Relaxed structures from a DFT study of these cases:
- a regular Si-Si bond with added H near the interface of SiO2 on Si0.5Ge0.5(001) strained to Si
- a regular Si-Si bond near the interface of SiO2 on Si0.5Ge0.5(001) strained to Si

They can include metastable forms and reference structures, such as a clean host or a free molecule. Learned potentials proposed many of the starting structures, and made any amorphous part.

A periodic cell (Ge44H7O69Si89, charge -1), relaxed in r2SCAN:
209
Lattice="10.8886 0 0 0 10.8886 0 0.5626 0.159 30.5215" pbc="T T T"
O 2.854 8.16 0.11
O 8.378 2.67 0.238
Si 1.679 7.09 0.568
Si 3.922 9.323 0.608
Si 1.301 1.253 0.708
Si 4.388 4.14 0.652
Si 7.492 7.348 0.733
Si 9.129 9.097 0.724
Si 7.281 1.551 0.761
Si 9.441 3.788 0.828
Si 2.783 5.398 1.851
Ge 0.131 8.231 1.942
Ge 5.613 8.232 1.912
Ge 5.722 2.795 2.048
Si 8.304 5.498 1.972
Si 2.803 10.879 1.98
Si 8.28 10.819 2.092
Ge 0.106 2.656 2.167
Ge 4.217 1.378 3.338
Ge 4.201 6.765 3.273
Si 1.532 4.093 3.386
Ge 9.712 6.786 3.401
Si 1.489 9.55 3.402
Ge 9.624 1.264 3.527
Si 7.026 4.158 3.453
Si 6.878 9.551 3.454
Si 2.877 8.172 4.71
Si 2.891 2.762 4.758
Si 8.326 2.759 4.825
Ge 0.168 5.4 4.835
Ge 5.553 5.432 4.791
Si 8.307 8.187 4.758
Ge 5.534 10.891 4.845
Ge 0.152 10.81 4.89
Ge 1.557 1.378 6.184
Ge 6.971 1.389 6.215
Si 4.2 4.079 6.197
Si 9.666 4.058 6.229
Ge 1.573 6.819 6.185
Ge 6.975 6.812 6.173
Si 4.16 9.498 6.185
Si 9.624 9.483 6.223
Ge 0.169 2.732 7.623
Ge 5.592 2.772 7.616
Si 2.878 5.418 7.599
Si 8.296 5.402 7.575
Ge 0.154 8.177 7.603
Ge 5.586 8.193 7.586
Si 2.843 10.845 7.582
Si 8.309 10.855 7.594
Ge 4.192 1.343 8.958
Ge 9.655 1.331 9.02
Si 1.549 4.08 9
Si 6.989 4.09 9.022
Ge 4.219 6.793 9.017
Ge 9.64 6.773 8.968
Si 1.525 9.524 9.011
Si 6.98 9.517 8.982
Ge 5.589 10.857 10.343
Si 2.897 2.739 10.375
Si 8.323 2.737 10.407
Ge 5.615 5.414 10.443
Ge 11.027 5.401 10.371
Si 2.877 8.199 10.4
Si 8.305 8.151 10.364
Ge 11.031 10.823 10.446
Ge 6.938 1.348 11.772
Ge 1.584 1.355 11.788
Si 4.221 4.048 11.808
Si 9.653 4.099 11.793
Ge 1.534 6.777 11.771
Si 4.25 9.539 11.772
Si 9.612 9.451 11.794
Ge 7.014 6.807 11.858
Ge 11.094 2.795 13.133
Si 8.229 10.788 13.129
Ge 5.611 2.751 13.244
Si 2.905 5.417 13.168
Ge 10.998 8.107 13.193
Ge 5.601 8.227 13.218
Si 2.978 10.894 13.185
Si 8.325 5.375 13.263
Ge 9.612 1.36 14.34
Si 1.618 9.476 14.421
Si 1.602 4.085 14.573
Ge 4.274 6.756 14.583
Ge 4.248 1.384 14.712
Si 6.935 4.105 14.686
Ge 9.639 6.739 14.73
Si 6.962 9.521 14.693
H 9.882 9.535 15.524
Si 10.863 10.652 15.483
Si 8.321 2.61 15.883
Si 2.795 8.105 15.889
Si 2.964 2.871 16.087
Ge 11.095 5.304 16.06
Ge 5.836 5.684 16.095
Si 8.344 8.244 16.122
Ge 5.612 10.868 16.166
O 11.105 0.239 17.025
O 2.08 2.051 17.223
Si 10.023 3.496 17.187
Si 4.168 4.533 17.26
Si 1.767 6.551 17.343
Si 3.923 9.566 17.279
Si 7.282 1.185 17.444
Si 0.562 1.692 17.671
O 2.989 5.567 17.818
H 2.963 10.528 17.884
O 8.336 0.11 18.123
Ge 7.058 7.518 18.081
Si 8.643 9.376 18.116
H 9.557 3.92 18.525
O 4.91 3.992 18.625
O 6.785 2.145 18.666
O 1.094 7.203 18.686
Si 5.179 8.597 18.945
O 10.02 8.996 18.939
O 0.484 1.402 19.248
Si 6.247 3.495 19.372
O 7.444 4.601 19.474
Si 10.682 7.63 19.54
O 9.64 6.37 19.551
Si 8.024 6.113 19.749
O 5.66 9.947 19.782
O 4.552 7.593 20.094
Si 10.94 1.223 20.766
O 5.787 3.121 20.873
O 9.329 1.089 21.009
O 11.16 8.05 21.039
Si 5.558 10.41 21.322
O 0.718 10.733 21.329
O 7.833 6.385 21.358
O 4.617 0.813 21.491
O 0.57 2.548 21.509
O 3.207 2.987 21.556
Si 4.493 7.673 21.707
Si 4.683 2.397 21.791
O 7.036 10.792 21.838
Si 10.968 9.377 21.949
Si 8.589 0.16 22.118
O 1.538 4.938 22.076
O 2.99 7.267 22.137
Si 1.77 3.32 22.237
O 4.902 9.181 22.166
O 9.372 9.628 22.167
O 5.499 6.639 22.431
Si 7.007 6.148 22.722
Si 2.311 6.053 22.952
O 7.034 4.585 23.173
O 5.19 2.636 23.315
O 0.79 9.13 23.378
O 8.727 0.898 23.548
O 3.504 5.238 23.689
O 1.679 2.796 23.76
O 7.592 7.021 23.961
Si 6.243 3.546 24.135
O 1.354 6.658 24.101
H 2.193 3.228 24.449
Si 0.636 8.032 24.546
O 9.977 7.703 24.764
O 7.238 2.562 24.943
Si 8.108 1.198 24.996
O 5.423 4.421 25.229
Si 3.977 5.129 25.216
Si 8.539 7.223 25.252
O 7.195 10.811 25.45
O 2.834 4.187 25.883
O 4.053 6.594 25.877
O 1.261 8.591 25.913
O 9.353 1.439 26.002
O 8.673 5.805 26.042
O 7.974 8.38 26.246
O 5.449 8.849 26.237
H 2.794 10.572 26.305
Si 6.894 9.569 26.452
O 0.777 2.696 26.685
Si 4.559 7.689 26.954
Si 2.134 9.444 26.97
Si 10.168 2.236 27.14
Si 2.056 3.562 27.151
O 9.359 3.605 27.485
Si 8.96 5.18 27.506
O 3.265 8.432 27.584
O 3.117 2.605 27.9
O 5.258 4.189 27.947
O 6.933 10.193 27.949
O 1.641 4.799 28.091
O 5.434 6.869 28.055
O 1.155 10.017 28.124
O 5.408 1.484 28.242
O 10.182 6.034 28.178
O 10.342 1.192 28.372
O 7.603 5.332 28.366
Si 4.578 2.836 28.547
Si 6.02 5.466 28.625
Si 6.163 0.258 29.002
Si 0.583 5.55 29.046
Si 11.011 10.787 29.098
O 9.906 9.738 29.662
O 1.392 6.753 29.76
H 7.759 7.281 29.822
O 5.082 10.242 29.8
O 7.245 0.936 29.977
O 4.447 3.118 30.135
O 10.916 4.478 30.106
H 2.427 2.269 30.19
O 5.75 5.395 30.226
O 0.874 0.365 30.445

A periodic cell (Ge44H7O69Si89, charge +2, net moment 1 μB), relaxed in r2SCAN:
209
Lattice="10.8886 0 0 0 10.8886 0 0.5626 0.159 30.5215" pbc="T T T"
O 2.837 8.141 0.143
O 8.358 2.645 0.258
Si 4.371 4.124 0.613
Si 1.667 7.06 0.571
Si 3.914 9.3 0.615
Si 1.292 1.208 0.69
Si 7.262 1.517 0.749
Si 7.471 7.318 0.744
Si 9.107 9.077 0.726
Si 9.432 3.762 0.823
Si 2.782 5.376 1.871
Ge 5.599 8.203 1.938
Ge 5.691 2.772 2.04
Si 8.29 5.472 1.991
Ge 0.107 8.207 1.955
Si 2.791 10.858 2
Si 8.262 10.795 2.117
Ge 0.097 2.615 2.165
Ge 4.185 6.745 3.296
Ge 4.197 1.365 3.352
Si 1.515 4.062 3.387
Ge 9.69 6.768 3.42
Si 1.467 9.527 3.409
Ge 9.607 1.249 3.539
Si 6.996 4.132 3.453
Si 6.858 9.527 3.475
Si 2.855 8.153 4.746
Si 2.867 2.741 4.793
Ge 5.539 5.415 4.828
Si 8.286 8.167 4.799
Si 8.3 2.742 4.855
Ge 0.152 5.374 4.851
Ge 0.127 10.785 4.924
Ge 5.512 10.875 4.869
Ge 1.528 1.354 6.218
Ge 6.944 1.368 6.24
Si 4.179 4.064 6.227
Ge 1.549 6.791 6.209
Ge 6.954 6.797 6.219
Si 4.136 9.49 6.213
Si 9.645 4.045 6.25
Si 9.594 9.466 6.264
Si 2.854 5.401 7.647
Si 8.283 5.385 7.627
Ge 11.024 8.15 7.644
Ge 5.554 8.188 7.637
Si 2.822 10.83 7.636
Si 8.272 10.845 7.649
Ge 11.027 2.716 7.668
Ge 5.569 2.753 7.659
Ge 4.163 1.341 9.011
Si 1.53 4.056 9.047
Ge 9.629 6.753 9.025
Si 6.93 9.525 9.047
Ge 9.615 1.326 9.067
Si 6.966 4.071 9.062
Ge 4.186 6.786 9.063
Si 1.496 9.503 9.052
Ge 11.016 5.367 10.444
Si 8.278 8.149 10.4
Ge 5.535 10.872 10.445
Si 2.872 2.726 10.452
Si 8.286 2.729 10.484
Ge 5.586 5.398 10.483
Si 2.839 8.183 10.469
Ge 11.007 10.82 10.485
Ge 1.52 6.745 11.85
Si 9.576 9.458 11.821
Ge 1.548 1.335 11.851
Ge 6.887 1.377 11.88
Si 4.204 4.051 11.875
Si 9.649 4.056 11.873
Ge 6.991 6.795 11.874
Si 4.166 9.552 11.859
Ge 10.935 8.084 13.211
Ge 5.579 8.226 13.219
Si 8.198 10.78 13.182
Ge 11.07 2.732 13.251
Si 2.89 5.387 13.271
Si 8.325 5.392 13.29
Si 2.859 10.871 13.319
Ge 5.541 2.772 13.385
Ge 9.572 1.279 14.463
Si 1.455 9.41 14.529
Ge 4.243 6.835 14.629
Si 1.587 4.041 14.679
Si 7.002 4.132 14.748
Si 6.91 9.517 14.702
Ge 4.153 1.371 14.832
Ge 9.641 6.73 14.771
Si 10.917 10.731 15.757
Si 8.36 2.651 15.977
Si 2.781 8.153 15.979
Ge 11.116 5.337 16.12
Ge 5.771 5.674 16.12
Si 8.221 8.131 16.113
Ge 5.592 10.866 16.192
Si 2.998 2.941 16.26
O 1.032 0.833 16.583
Si 9.373 9.777 17.199
Si 10.064 3.567 17.293
Si 7.284 1.163 17.419
Si 4.215 4.554 17.385
Si 1.829 6.541 17.393
Si 3.937 9.601 17.372
Si 0.771 1.929 17.747
O 2.267 2.574 17.744
Ge 6.851 7.156 17.796
O 3.055 5.598 17.93
O 8.397 10.903 17.881
H 3.014 10.563 18.038
H 9.646 3.976 18.648
O 6.835 1.999 18.741
O 5.023 3.948 18.659
O 1.12 7.189 18.73
O 10.195 9.136 18.701
Si 5.285 8.565 18.915
O 11.185 1.044 19.047
H 10.729 9.895 19.033
Si 6.338 3.391 19.41
O 7.555 4.481 19.425
O 9.522 6.549 19.402
Si 10.694 7.631 19.507
Si 7.954 6.047 19.665
O 5.92 9.847 19.739
O 4.71 7.533 20.056
Si 10.939 1.231 20.654
O 5.889 3.091 20.911
O 9.357 1.18 21.024
O 11.058 8.174 20.96
O 0.727 2.619 21.06
Si 5.642 10.406 21.246
O 4.653 0.789 21.307
O 7.764 6.327 21.259
O 0.718 10.768 21.281
O 3.292 2.995 21.498
Si 4.553 7.668 21.672
Si 4.735 2.345 21.761
O 7.056 10.887 21.833
O 1.598 4.983 21.87
Si 1.804 3.364 22.019
O 3.026 7.288 22.036
Si 10.949 9.453 21.975
Si 8.597 0.264 22.149
O 4.949 9.192 22.074
O 9.368 9.723 22.177
O 5.517 6.646 22.456
Si 7.013 6.097 22.698
Si 2.325 6.066 22.837
O 6.999 4.538 23.149
O 5.213 2.525 23.295
O 0.808 9.147 23.349
O 1.484 2.808 23.496
O 8.728 0.985 23.572
O 3.466 5.228 23.614
O 1.315 6.656 23.942
O 7.686 6.964 23.883
Si 6.21 3.5 24.129
H 1.922 3.18 24.269
Si 0.656 8.018 24.506
O 9.999 7.726 24.756
Si 8.076 1.201 25.032
O 7.202 2.562 24.989
O 5.343 4.38 25.174
Si 3.906 5.104 25.158
Si 8.565 7.202 25.223
O 7.173 10.787 25.417
O 2.741 4.166 25.795
O 4 6.56 25.839
O 1.339 8.539 25.85
O 8.707 5.793 26.025
O 9.307 1.403 26.056
O 7.948 8.352 26.188
O 5.426 8.807 26.19
H 2.782 10.566 26.335
Si 6.865 9.537 26.414
O 0.757 2.65 26.649
Si 4.536 7.649 26.915
Si 2.135 9.408 26.959
Si 2.031 3.533 27.101
Si 10.158 2.213 27.157
O 9.37 3.595 27.5
Si 8.968 5.17 27.498
O 3.264 8.402 27.583
O 3.119 2.594 27.837
O 5.282 4.147 27.92
O 6.899 10.154 27.919
O 5.417 6.827 28.01
O 1.621 4.751 28.072
O 1.098 9.938 28.088
O 10.182 6.023 28.189
O 5.388 1.448 28.256
O 7.605 5.332 28.349
O 10.361 1.18 28.399
Si 4.566 2.813 28.515
Si 6.019 5.439 28.59
Si 6.153 0.218 28.988
Si 0.582 5.515 29.037
Si 11.007 10.744 29.085
O 9.882 9.723 29.677
O 1.406 6.704 29.767
H 7.731 7.245 29.837
O 5.087 10.205 29.818
O 7.246 0.888 29.971
O 4.403 3.116 30.105
O 10.909 4.456 30.116
H 2.411 2.241 30.183
O 5.738 5.375 30.199
O 0.909 0.285 30.431

A periodic cell (Ge44H7O69Si89, charge +2, net moment 1 μB), relaxed in r2SCAN:
209
Lattice="10.8886 0 0 0 10.8886 0 0.5626 0.159 30.5215" pbc="T T T"
O 2.846 8.155 0.128
O 8.368 2.656 0.25
Si 4.384 4.141 0.601
Si 1.675 7.076 0.56
Si 3.928 9.312 0.594
Si 1.296 1.23 0.678
Si 7.272 1.526 0.737
Si 7.481 7.331 0.739
Si 9.12 9.089 0.718
Si 9.438 3.773 0.823
Si 2.789 5.389 1.86
Ge 5.606 8.216 1.929
Ge 5.703 2.787 2.03
Si 8.297 5.485 1.989
Ge 0.119 8.221 1.951
Si 2.799 10.872 1.98
Si 8.271 10.807 2.109
Ge 0.101 2.624 2.166
Ge 4.203 1.38 3.339
Ge 4.191 6.758 3.289
Si 1.521 4.077 3.38
Ge 9.699 6.784 3.416
Si 1.479 9.544 3.401
Ge 9.611 1.259 3.538
Si 7.004 4.144 3.451
Si 6.865 9.541 3.467
Si 2.862 8.168 4.741
Si 2.875 2.756 4.786
Ge 0.16 5.388 4.846
Ge 5.545 5.428 4.825
Si 8.292 8.183 4.794
Si 8.306 2.755 4.855
Ge 0.136 10.797 4.921
Ge 5.518 10.891 4.86
Ge 1.535 1.371 6.213
Ge 6.947 1.382 6.239
Si 4.183 4.079 6.225
Si 9.652 4.061 6.248
Ge 1.554 6.807 6.206
Ge 6.96 6.813 6.215
Si 4.144 9.506 6.208
Si 9.6 9.48 6.263
Si 2.858 5.417 7.646
Si 8.29 5.401 7.625
Ge 5.56 8.204 7.634
Ge 11.027 8.161 7.644
Si 2.829 10.846 7.632
Si 8.277 10.861 7.65
Ge 0.146 2.733 7.666
Ge 5.572 2.767 7.658
Ge 4.166 1.356 9.014
Ge 9.636 6.762 9.031
Si 1.499 9.521 9.046
Si 6.933 9.54 9.049
Ge 9.622 1.347 9.067
Si 1.534 4.073 9.051
Si 6.97 4.09 9.058
Ge 4.19 6.804 9.06
Si 8.284 8.163 10.4
Si 2.873 2.741 10.457
Si 8.293 2.754 10.482
Ge 5.589 5.414 10.48
Ge 11.022 5.377 10.46
Si 2.839 8.203 10.463
Ge 11.014 10.839 10.483
Ge 5.537 10.887 10.45
Si 9.584 9.474 11.817
Ge 1.548 1.353 11.861
Ge 6.897 1.4 11.873
Si 4.207 4.069 11.875
Si 9.649 4.068 11.894
Ge 1.527 6.77 11.853
Ge 6.993 6.811 11.874
Si 4.156 9.571 11.861
Ge 10.942 8.11 13.216
Ge 5.566 8.237 13.208
Si 8.204 10.801 13.172
Ge 11.059 2.728 13.277
Si 2.894 5.407 13.271
Si 8.329 5.422 13.303
Si 2.854 10.888 13.334
Ge 5.553 2.79 13.38
Ge 9.579 1.245 14.504
Ge 4.251 6.847 14.636
Si 1.448 9.432 14.555
Si 1.575 4.071 14.673
Si 6.905 9.538 14.67
Ge 4.159 1.403 14.833
Si 7 4.152 14.751
Ge 9.632 6.785 14.784
Si 10.933 10.731 15.851
Si 8.383 2.676 15.972
Si 2.784 8.163 15.978
Ge 11.112 5.38 16.117
Ge 5.8 5.709 16.132
Si 8.218 8.228 16.108
Si 3.01 2.993 16.239
Ge 5.581 10.848 16.179
O 1.068 0.891 16.57
Si 10.077 3.602 17.29
Si 7.21 1.241 17.381
Si 4.214 4.605 17.371
Si 1.814 6.579 17.412
Si 3.946 9.588 17.39
Si 9.497 9.679 17.361
Si 0.806 1.986 17.74
O 2.297 2.635 17.733
Ge 6.92 7.162 17.804
O 3.052 5.636 17.925
H 3.043 10.562 18.062
O 8.426 10.969 18.066
O 5.001 3.966 18.643
H 9.625 3.974 18.642
O 6.795 2.009 18.748
O 1.096 7.22 18.724
O 9.985 8.963 18.744
Si 5.309 8.528 18.912
H 8.655 0.319 18.997
O 11.218 1.14 19.042
Si 6.29 3.411 19.426
O 7.527 4.465 19.455
O 9.584 6.401 19.468
Si 10.633 7.644 19.488
Si 8.003 6.017 19.686
O 5.928 9.818 19.744
O 4.719 7.492 20.037
Si 10.927 1.161 20.635
O 9.295 0.999 20.859
O 5.803 3.084 20.905
O 11.037 8.099 20.976
O 0.599 2.547 21.199
O 4.651 0.753 21.311
O 7.742 6.337 21.261
Si 5.616 10.356 21.256
O 0.709 10.726 21.285
O 3.204 2.892 21.522
Si 4.523 7.617 21.652
Si 4.678 2.308 21.77
O 1.554 4.909 21.911
O 7.038 10.799 21.857
O 2.999 7.209 21.989
Si 10.954 9.389 21.954
Si 8.588 0.183 22.119
Si 1.735 3.291 22.088
O 4.889 9.149 22.056
O 9.374 9.664 22.215
O 5.494 6.622 22.457
Si 6.996 6.085 22.693
Si 2.308 6.01 22.831
O 6.987 4.517 23.116
O 5.184 2.509 23.292
O 0.827 9.107 23.333
O 8.747 1.012 23.481
O 1.476 2.772 23.59
O 3.471 5.189 23.601
O 7.656 6.943 23.892
O 1.336 6.622 23.959
Si 6.205 3.482 24.103
H 1.942 3.173 24.331
Si 0.658 7.986 24.491
O 9.997 7.685 24.715
O 7.212 2.541 24.942
Si 8.117 1.202 24.964
Si 3.927 5.102 25.142
O 5.359 4.365 25.163
Si 8.566 7.183 25.209
O 7.242 10.771 25.364
O 2.765 4.186 25.813
O 4.042 6.571 25.794
O 1.311 8.51 25.853
O 9.356 1.426 25.975
O 8.706 5.777 26.017
O 7.975 8.343 26.181
O 5.457 8.824 26.163
H 2.76 10.549 26.278
Si 6.903 9.543 26.383
O 0.776 2.67 26.652
Si 4.564 7.66 26.877
Si 2.134 9.394 26.929
Si 10.172 2.213 27.119
Si 2.051 3.546 27.111
O 9.368 3.58 27.484
Si 8.974 5.158 27.488
O 3.285 8.405 27.541
O 3.133 2.596 27.841
O 5.29 4.157 27.91
O 6.927 10.181 27.882
O 5.44 6.837 27.978
O 1.646 4.759 28.09
O 1.123 9.932 28.081
O 5.407 1.458 28.244
O 10.194 6.011 28.173
O 10.353 1.158 28.346
O 7.618 5.328 28.35
Si 4.583 2.82 28.508
Si 6.03 5.451 28.574
Si 6.176 0.225 28.965
Si 0.591 5.523 29.034
Si 11.02 10.746 29.059
O 9.902 9.727 29.669
O 1.402 6.724 29.762
H 7.743 7.254 29.832
O 5.114 10.201 29.793
O 7.262 0.892 29.96
O 4.428 3.122 30.1
O 10.918 4.472 30.12
H 2.423 2.284 30.193
O 5.737 5.398 30.183
O 0.916 0.322 30.396

A periodic cell (Ge44H7O69Si89, charge +2, net moment 1 μB), relaxed in r2SCAN:
209
Lattice="10.8886 0 0 0 10.8886 0 0.5626 0.159 30.5215" pbc="T T T"
O 2.858 8.174 0.124
O 8.379 2.68 0.242
Si 1.685 7.094 0.544
Si 4.394 4.14 0.603
Si 3.936 9.332 0.592
Si 1.309 1.243 0.671
Si 7.29 1.546 0.73
Si 7.49 7.349 0.725
Si 9.13 9.1 0.707
Si 9.448 3.8 0.809
Si 2.8 5.405 1.842
Ge 0.132 8.237 1.937
Ge 5.62 8.237 1.917
Ge 5.719 2.797 2.027
Si 8.306 5.507 1.977
Si 2.815 10.894 1.974
Ge 0.12 2.654 2.144
Si 8.291 10.826 2.093
Ge 4.22 1.396 3.329
Ge 4.202 6.777 3.266
Si 1.534 4.101 3.364
Si 7.016 4.165 3.434
Ge 9.713 6.802 3.397
Si 1.491 9.563 3.381
Si 6.882 9.565 3.448
Ge 9.629 1.286 3.512
Si 2.878 8.189 4.719
Si 2.89 2.779 4.762
Si 8.323 2.778 4.832
Ge 0.173 5.412 4.828
Ge 5.555 5.452 4.801
Si 8.313 8.209 4.769
Ge 5.536 10.911 4.844
Ge 0.149 10.822 4.892
Ge 1.549 1.391 6.179
Ge 6.965 1.406 6.214
Si 4.194 4.102 6.199
Si 9.665 4.085 6.224
Ge 1.569 6.832 6.182
Ge 6.976 6.84 6.176
Si 4.161 9.524 6.184
Si 9.621 9.509 6.237
Ge 0.165 2.754 7.628
Ge 5.587 2.794 7.627
Si 2.873 5.442 7.618
Si 8.303 5.438 7.587
Ge 0.16 8.194 7.617
Ge 5.588 8.226 7.6
Si 2.839 10.867 7.595
Si 8.299 10.887 7.619
Ge 4.173 1.377 8.967
Ge 9.646 1.372 9.031
Si 1.539 4.1 9.013
Si 6.981 4.132 9.014
Ge 4.219 6.826 9.019
Ge 9.641 6.807 8.991
Si 1.528 9.542 9.024
Si 6.964 9.559 9.012
Si 2.884 2.766 10.405
Si 8.316 2.804 10.415
Ge 11.024 5.42 10.403
Si 2.891 8.223 10.428
Si 8.301 8.191 10.389
Ge 11.021 10.848 10.448
Ge 5.551 10.902 10.384
Ge 5.608 5.448 10.454
Ge 1.564 1.371 11.8
Ge 6.913 1.439 11.761
Si 4.213 4.091 11.825
Si 9.638 4.139 11.838
Ge 1.56 6.785 11.786
Si 9.61 9.493 11.812
Si 4.228 9.571 11.83
Ge 7.003 6.84 11.866
Si 8.209 10.886 13.088
Ge 11.063 2.786 13.158
Si 2.917 5.435 13.227
Ge 11.031 8.129 13.185
Si 2.909 10.909 13.239
Ge 5.609 2.834 13.284
Si 8.327 5.459 13.309
Ge 5.624 8.266 13.254
Ge 9.578 1.378 14.397
Si 1.539 9.515 14.518
Si 1.545 4.092 14.59
Ge 4.25 6.851 14.631
Ge 4.261 1.387 14.692
Si 6.96 4.183 14.743
Si 6.993 9.63 14.66
Ge 9.688 6.808 14.756
Si 10.44 10.3 15.345
Si 8.263 2.624 15.937
Si 2.934 2.849 16.024
Si 2.743 8.143 15.962
Si 8.594 8.559 16.031
Ge 11.076 5.309 16.103
Ge 5.701 5.661 16.179
Ge 5.589 10.866 16.16
O 1.907 1.589 17.017
O 10.622 10.834 17.116
Si 9.993 3.481 17.216
H 2.478 0.829 17.322
Si 3.994 9.521 17.342
Si 4.038 4.512 17.422
Si 1.701 6.581 17.402
Si 7.178 1.197 17.468
Si 11.178 1.492 17.634
Ge 7.029 7.242 17.694
Si 9.291 9.867 17.8
O 2.876 5.559 17.928
H 3.065 10.508 18.027
O 8.258 0.162 18.182
H 9.683 3.78 18.633
O 6.61 2.095 18.68
O 4.811 3.978 18.739
O 0.987 7.315 18.667
Si 5.37 8.501 18.908
O 9.873 9.042 19.051
O 0.417 1.176 19.181
Si 6.195 3.47 19.421
O 7.435 4.519 19.356
O 9.563 6.393 19.494
Si 10.586 7.65 19.587
Si 7.949 6.057 19.656
O 5.923 9.822 19.732
O 4.724 7.492 20.031
Si 10.958 1.159 20.77
O 5.821 3.153 20.936
O 9.356 1.059 21.021
O 11.092 8.032 21.069
Si 5.649 10.363 21.248
O 4.713 0.784 21.3
O 0.656 2.535 21.316
O 7.732 6.305 21.256
O 0.75 10.69 21.341
O 3.25 2.901 21.572
Si 4.535 7.632 21.648
Si 4.729 2.326 21.8
O 7.073 10.764 21.868
O 1.59 4.91 21.961
O 3.015 7.22 22.001
O 4.893 9.168 22.043
Si 10.984 9.358 22.012
Si 8.614 0.162 22.172
Si 1.793 3.299 22.17
O 9.404 9.639 22.251
O 5.506 6.643 22.462
Si 7.003 6.093 22.697
Si 2.344 6.025 22.863
O 7.002 4.535 23.155
O 5.244 2.496 23.322
O 0.851 9.105 23.402
O 8.743 0.954 23.559
O 3.52 5.209 23.621
O 1.569 2.792 23.678
O 7.67 6.965 23.885
O 1.387 6.623 24.008
Si 6.24 3.489 24.142
H 2.027 3.221 24.41
Si 0.679 7.971 24.543
O 10.019 7.647 24.738
Si 8.12 1.198 25.023
O 7.253 2.563 24.989
O 5.378 4.359 25.199
Si 3.955 5.109 25.166
Si 8.57 7.183 25.212
O 7.212 10.794 25.428
O 2.781 4.197 25.824
O 4.061 6.571 25.832
O 1.301 8.485 25.924
O 9.363 1.408 26.034
O 8.678 5.774 26.021
O 7.991 8.354 26.18
O 5.467 8.822 26.193
H 2.776 10.525 26.269
Si 6.911 9.54 26.415
O 0.791 2.679 26.671
Si 4.579 7.662 26.912
Si 2.152 9.392 26.958
Si 10.19 2.223 27.148
Si 2.069 3.552 27.121
O 9.383 3.591 27.497
Si 8.985 5.167 27.488
O 3.303 8.407 27.578
O 3.158 2.602 27.84
O 5.318 4.165 27.924
O 6.947 10.156 27.923
O 5.463 6.845 28.01
O 1.674 4.767 28.103
O 10.218 6.028 28.14
O 1.165 9.967 28.111
O 5.436 1.466 28.234
O 10.387 1.188 28.391
O 7.646 5.337 28.377
Si 4.608 2.824 28.508
Si 6.056 5.456 28.593
Si 6.192 0.234 28.97
Si 0.606 5.547 29.018
Si 11.04 10.761 29.081
O 1.413 6.752 29.744
O 9.915 9.731 29.657
H 7.752 7.276 29.819
O 5.113 10.233 29.798
O 7.277 0.908 29.96
H 2.419 2.265 30.148
O 4.443 3.119 30.101
O 10.92 4.508 30.108
O 5.761 5.397 30.2
O 0.91 0.314 30.443
